r2SCAN run on BaO [F-43m] finished: bulk modulus B = 53 GPa; vs experiment: BaO (NaCl type, Fm-3m): bulk modulus 69 GPa (mean cation polyhedral modulus, equals crystal's by symmetry)